Computed values

1. Ga-for-Mo substitution in a freestanding 2H-phase MoS2 monolayer: r2SCAN+rVV10 (remark: a lower bound, as the guest's own compounds aren't counted; not checked against measurements) E^f[D^0] at the Mo-rich limit, with solid Ga as the Ga reservoir 4.75 eV, E^f[D^0] at the S-rich limit, with solid Ga as the Ga reservoir 1.97 eV
2. Re-for-Se substitution in a freestanding 2H-phase WSe2 monolayer: rev-vdW-DF2 (remark: a lower bound, as the guest's own compounds aren't counted; not checked against measurements) neutral-state formation energy at W-rich chemical potentials, with hexagonal close-packed rhenium as the Re source 5.18 eV, neutral-state formation energy at Se-rich chemical potentials, with hexagonal close-packed rhenium as the Re source 5.92 eV
3. O_ad on free-standing ML 2H-WS2 at 4% tensile biaxial strain: hybrid DFT (HSE06) (remark: not checked against measurements) E^f[D^0] with O2(g) as the reservoir -0.30 eV